formula & space group & system & method & remark & γ_surf [J/m²] \\
\hline
TaVMoC2(11-20) surface & R3m & film thickness 7.6 Å & N12 & doubtful: it includes the strain energy of another functional's geometry & 3.34 \\
Cu2SiSe3 & Cc & (010) surface, 17.4 Å film & LDA & doubtful: it includes the strain energy of another functional's geometry & 0.61 \\
Ti3Ru(010) surface & Immm & film thickness 4.4 Å & PBEsol & - & 2.16 \\
Sr5N2S2(110) surface & C2/m & film thickness 13.4 Å & PBEsol & - & 0.67 \\
RuRh2Pt6(010) surface & C2/m & film thickness 3.9 Å & MACE-MPA-0 (machine-learned potential) & - & 2.10 \\
V3AsN & Cmcm & (110) surface, 8.8 Å film & PET-OMAD-S (machine-learned potential) & - & 1.98 \\
ordered CdS0.5Te0.5(100) surface & Pmn21 & film thickness 13.1 Å & PET-OMAD-S+D3(BJ) (machine-learned potential) & - & 0.52 \\
In3Al2P3Sb2(11-20) surface & R3m & film thickness 4.2 Å & PET-OMat-S+D3(BJ) (machine-learned potential) & - & 0.59 \\
BaIn2Ga2 & I4/mmm & (100) surface, 9.5 Å film & PBEsol & - & 0.69 \\
V2MoO6 & P42/mnm & (100) surface, 9.3 Å film & r2SCAN+rVV10 & doubtful: it includes the strain energy of another functional's geometry & 0.78 \\
Ta3W2Mo & P3m1 & (11-20) surface, 9.1 Å film & HSE06 & doubtful: it includes the strain energy of another functional's geometry & 3.01 \\
Nb5Te4(110) surface & I4/m & film thickness 14.5 Å & PBEsol & - & 0.51 \\
CaCuSb(11-20) surface & P63/mmc & film thickness 4.4 Å & PBEsol & - & 0.93 \\
HfNb2Ga2(100) surface & P4/mbm & film thickness 17.5 Å & HSE06 & doubtful: it includes the strain energy of another functional's geometry & 2.69 \\
Ru2Co3Ni(11-20) surface & P3m1 & film thickness 3.9 Å & HSEsol & doubtful: it includes the strain energy of another functional's geometry & 2.55 \\
orthorhombic BaVS3(110) surface & - & film thickness 23.0 Å & MACE-MPA-0 (machine-learned potential) & - & 0.27 \\